DFT results

| Formula | Symmetry | Method | Result |
|---|---|---|---|
| monoclinic Sc2GeTe4 | C2/m, monoclinic | r²SCAN+rVV10 | principal EFG component Vzz at the Sc site -0.41 ×10²¹ V/m²; Sc quadrupolar asymmetry parameter ηQ 0.55; Sc NQCC (absolute value) 2.18 MHz; highest pure quadrupole resonance frequency of scandium 0.452 MHz; principal EFG component Vzz at the Ge site 0.52 ×10²¹ V/m²; Ge quadrupolar asymmetry parameter ηQ 0.23 |
| hexagonal Ni6Ge2B | P-62m, hexagonal | r2SCAN | principal EFG component Vzz at the Ge site 8.72 ×10²¹ V/m²; Ge quadrupolar asymmetry parameter ηQ 0.00; Ge NQCC (absolute value) 41.3 MHz; highest pure quadrupole resonance frequency of germanium 6.88 MHz; principal EFG component Vzz at the B site -0.29 ×10²¹ V/m²; B quadrupolar asymmetry parameter ηQ 0.00 |
| trigonal TiZrCS | P-3m1, trigonal | r2SCAN | principal EFG component Vzz at the Zr site 0.29 ×10²¹ V/m²; Zr quadrupolar asymmetry parameter ηQ 0.00; Zr NQCC (absolute value) 1.23 MHz; highest pure quadrupole resonance frequency of zirconium 0.368 MHz; principal EFG component Vzz at the Ti site 0.66 ×10²¹ V/m²; Ti quadrupolar asymmetry parameter ηQ 0.00 |
| TlBaMoF6 | P-31c | r²SCAN+U | principal EFG component Vzz at the Mo site 3.59 ×10²¹ V/m²; Mo quadrupolar asymmetry parameter ηQ 0.00; Mo NQCC (absolute value) 1.91 MHz; highest pure quadrupole resonance frequency of molybdenum 0.573 MHz; principal EFG component Vzz at the F site 6.93 ×10²¹ V/m²; F quadrupolar asymmetry parameter ηQ 0.27 |
| triclinic C8H4FN3O3 | P-1, triclinic | r²SCAN+rVV10 | principal EFG component Vzz at the F site 28.0 ×10²¹ V/m²; F quadrupolar asymmetry parameter ηQ 0.30 |
| YZnGa2Al | I-4m2 | r2SCAN | principal EFG component Vzz at the Ga site -1.29 ×10²¹ V/m²; Ga quadrupolar asymmetry parameter ηQ 0.68; Ga NQCC (absolute value) 5.33 MHz; highest pure quadrupole resonance frequency of gallium 2.87 MHz; principal EFG component Vzz at the Al site -1.37 ×10²¹ V/m²; Al quadrupolar asymmetry parameter ηQ 0.00 |
| cubic K3HPo | Pm-3m, cubic | r²SCAN+rVV10 | principal EFG component Vzz at the K site -1.44 ×10²¹ V/m²; K quadrupolar asymmetry parameter ηQ 0.00; K NQCC (absolute value) 2.10 MHz; highest pure quadrupole resonance frequency of potassium 1.05 MHz; principal EFG component Vzz at the H site 0.00 ×10²¹ V/m²; principal EFG component Vzz at the Po site 0.00 ×10²¹ V/m² |
| hexagonal Cr3Zn2O8 | P63mc, hexagonal | r²SCAN+U | principal EFG component Vzz at the Cr site -6.69 ×10²¹ V/m²; Cr quadrupolar asymmetry parameter ηQ 0.25; Cr NQCC (absolute value) 24.3 MHz; highest pure quadrupole resonance frequency of chromium 12.3 MHz |
| monoclinic CuZr2Si | P21/m, monoclinic | r2SCAN | principal EFG component Vzz at the Cu site -1.15 ×10²¹ V/m²; Cu quadrupolar asymmetry parameter ηQ 0.70; Cu NQCC (absolute value) 6.10 MHz; highest pure quadrupole resonance frequency of copper 3.29 MHz; principal EFG component Vzz at the Si site 0.36 ×10²¹ V/m²; Si quadrupolar asymmetry parameter ηQ 0.52 |
| Tl2YGaCl6 | R-3 | r²SCAN+rVV10 | principal EFG component Vzz at the Tl site 6.43 ×10²¹ V/m²; Tl quadrupolar asymmetry parameter ηQ 0.00; principal EFG component Vzz at the Y site 0.61 ×10²¹ V/m²; Y quadrupolar asymmetry parameter ηQ 0.00; principal EFG component Vzz at the Ga site 1.56 ×10²¹ V/m²; Ga quadrupolar asymmetry parameter ηQ 0.00 |
| monoclinic ICl5 | Pm, monoclinic | r²SCAN+rVV10 | principal EFG component Vzz at the I site -128 ×10²¹ V/m²; I quadrupolar asymmetry parameter ηQ 0.30; I NQCC (absolute value) 2137 MHz; highest pure quadrupole resonance frequency of iodine 630 MHz |
| W3Mo | Cmmm | r2SCAN | principal EFG component Vzz at the Mo site -1.18 ×10²¹ V/m²; Mo quadrupolar asymmetry parameter ηQ 0.99; Mo NQCC (absolute value) 0.628 MHz; highest pure quadrupole resonance frequency of molybdenum 0.166 MHz |
| rhombohedral Sc8C3NS3 | R-3m, rhombohedral | r2SCAN | principal EFG component Vzz at the C site 0.34 ×10²¹ V/m²; C quadrupolar asymmetry parameter ηQ 0.28; principal EFG component Vzz at the N site 0.04 ×10²¹ V/m²; principal EFG component Vzz at the S site -1.89 ×10²¹ V/m²; S quadrupolar asymmetry parameter ηQ 0.27; S NQCC (absolute value) 3.18 MHz |
| orthorhombic In9Ni4Tb11 | Cmmm, orthorhombic | r2SCAN | principal EFG component Vzz at the Ni site 6.10 ×10²¹ V/m²; Ni quadrupolar asymmetry parameter ηQ 0.62; Ni NQCC (absolute value) 23.9 MHz; highest pure quadrupole resonance frequency of nickel 12.7 MHz |
| orthorhombic Cu2Y | Imma, orthorhombic | r2SCAN | principal EFG component Vzz at the Y site 0.91 ×10²¹ V/m²; Y quadrupolar asymmetry parameter ηQ 0.61; principal EFG component Vzz at the Cu site 3.46 ×10²¹ V/m²; Cu quadrupolar asymmetry parameter ηQ 0.26; Cu NQCC (absolute value) 18.4 MHz; highest pure quadrupole resonance frequency of copper 9.31 MHz |
| orthorhombic CrMg3H8 | P212121, orthorhombic | r2SCAN | principal EFG component Vzz at the Cr site -8.31 ×10²¹ V/m²; Cr quadrupolar asymmetry parameter ηQ 0.38; Cr NQCC (absolute value) 30.1 MHz; highest pure quadrupole resonance frequency of chromium 15.4 MHz |
| rhombohedral PuCe3Cs3Se8 | R-3m, rhombohedral | r²SCAN+rVV10 | principal EFG component Vzz at the Cs site -11.3 ×10²¹ V/m²; Cs quadrupolar asymmetry parameter ηQ 0.54; Cs NQCC (absolute value) 0.939 MHz; highest pure quadrupole resonance frequency of cesium 0.195 MHz |
| tetragonal Pt9VY2 | P4/mmm, tetragonal | r2SCAN | principal EFG component Vzz at the Y site 0.56 ×10²¹ V/m²; Y quadrupolar asymmetry parameter ηQ 0.00; principal EFG component Vzz at the V site -3.25 ×10²¹ V/m²; V quadrupolar asymmetry parameter ηQ 0.00; V NQCC (absolute value) 4.08 MHz; highest pure quadrupole resonance frequency of vanadium 0.875 MHz |
| orthorhombic ZnAu2Sr3 | Pnma, orthorhombic | r2SCAN | principal EFG component Vzz at the Zn site 4.61 ×10²¹ V/m²; Zn quadrupolar asymmetry parameter ηQ 0.11; Zn NQCC (absolute value) 13.6 MHz; highest pure quadrupole resonance frequency of zinc 4.07 MHz |
| MgZrZnAl | Pmmm | r2SCAN | principal EFG component Vzz at the Al site 2.94 ×10²¹ V/m²; Al quadrupolar asymmetry parameter ηQ 0.42; Al NQCC (absolute value) 10.4 MHz; highest pure quadrupole resonance frequency of aluminum 3.03 MHz |
| monoclinic ThRbSe2Cl | P21/m, monoclinic | r²SCAN+rVV10 | principal EFG component Vzz at the Rb site -1.60 ×10²¹ V/m²; Rb quadrupolar asymmetry parameter ηQ 0.04; Rb NQCC (absolute value) 5.16 MHz; highest pure quadrupole resonance frequency of rubidium 2.58 MHz; principal EFG component Vzz at the Th site 11.1 ×10²¹ V/m²; Th quadrupolar asymmetry parameter ηQ 0.39 |
| monoclinic CuAlO5As | P21/c, monoclinic | r2SCAN | principal EFG component Vzz at the Cu site -13.5 ×10²¹ V/m²; Cu quadrupolar asymmetry parameter ηQ 0.25; Cu NQCC (absolute value) 71.8 MHz; highest pure quadrupole resonance frequency of copper 36.3 MHz; principal EFG component Vzz at the Al site -1.09 ×10²¹ V/m²; Al quadrupolar asymmetry parameter ηQ 0.78 |
| tetragonal AgPdNb3 | I4mm, tetragonal | r2SCAN | principal EFG component Vzz at the Pd site -5.20 ×10²¹ V/m²; Pd quadrupolar asymmetry parameter ηQ 0.00; Pd NQCC (absolute value) 82.9 MHz; highest pure quadrupole resonance frequency of palladium 24.9 MHz; principal EFG component Vzz at the Ag site -3.13 ×10²¹ V/m²; Ag quadrupolar asymmetry parameter ηQ 0.00 |
| MgMnSb2S4Br2 | C2/m | r²SCAN+rVV10 | principal EFG component Vzz at the Mg site 0.32 ×10²¹ V/m²; Mg quadrupolar asymmetry parameter ηQ 0.67; Mg NQCC (absolute value) 1.54 MHz; highest pure quadrupole resonance frequency of magnesium 0.430 MHz; principal EFG component Vzz at the Mn site -3.20 ×10²¹ V/m²; Mn quadrupolar asymmetry parameter ηQ 0.17 |
| rhombohedral BaSiF6 | R-3m, rhombohedral | r2SCAN | principal EFG component Vzz at the Ba site 9.80 ×10²¹ V/m²; Ba quadrupolar asymmetry parameter ηQ 0.00; Ba NQCC (absolute value) 56.0 MHz; highest pure quadrupole resonance frequency of barium 28.0 MHz; principal EFG component Vzz at the Si site -0.21 ×10²¹ V/m²; Si quadrupolar asymmetry parameter ηQ 0.00 |
| Cs4GaBr7 | C2 | r²SCAN+rVV10 | principal EFG component Vzz at the Ga site 9.70 ×10²¹ V/m²; Ga quadrupolar asymmetry parameter ηQ 0.27; Ga NQCC (absolute value) 40.1 MHz; highest pure quadrupole resonance frequency of gallium 20.3 MHz |
| tetragonal AlYSi | I41md, tetragonal | r2SCAN | principal EFG component Vzz at the Si site -0.21 ×10²¹ V/m²; Si quadrupolar asymmetry parameter ηQ 0.13 |
| YVF6 | Fm-3m | r²SCAN+U | principal EFG component Vzz at the F site 7.64 ×10²¹ V/m²; F quadrupolar asymmetry parameter ηQ 0.23 |
| orthorhombic NbUKO6 | Pnma, orthorhombic | r2SCAN | principal EFG component Vzz at the K site -1.02 ×10²¹ V/m²; K quadrupolar asymmetry parameter ηQ 0.87; K NQCC (absolute value) 1.49 MHz; highest pure quadrupole resonance frequency of potassium 0.835 MHz; principal EFG component Vzz at the Nb site -2.79 ×10²¹ V/m²; Nb quadrupolar asymmetry parameter ηQ 0.65 |
| tetragonal CrMo4W | P4/mmm, tetragonal | r2SCAN | principal EFG component Vzz at the W site 1.65 ×10²¹ V/m²; W quadrupolar asymmetry parameter ηQ 0.00; principal EFG component Vzz at the Cr site -1.75 ×10²¹ V/m²; Cr quadrupolar asymmetry parameter ηQ 0.00; Cr NQCC (absolute value) 6.33 MHz; highest pure quadrupole resonance frequency of chromium 3.17 MHz |
| monoclinic Sn3Ga4In2 | C2/m, monoclinic | r2SCAN | principal EFG component Vzz at the In site -6.59 ×10²¹ V/m²; In quadrupolar asymmetry parameter ηQ 0.20; In NQCC (absolute value) 123 MHz; highest pure quadrupole resonance frequency of indium 20.4 MHz |
| Hf4SiAs | P4/mcc | r2SCAN | principal EFG component Vzz at the As site 16.6 ×10²¹ V/m²; As quadrupolar asymmetry parameter ηQ 0.00; As NQCC (absolute value) 125 MHz; highest pure quadrupole resonance frequency of arsenic 62.6 MHz |